Computed values

Sc2O3 (amorphous), one Kr atom, static geometry at the minimum-energy site of one simulation cell, centre 2.29 Å from the closest atom of the guest-free glass, closest contact Kr···Sc = 2.64 Å
functional: r²SCAN+rVV10
remark: a learned potential made the glass; bonds of the glass change
Bader topological charge of Kr: -0.01 e
maximum atomic displacement of the glass: 0.69 angstrom
E_strain (glass): 0.85 eV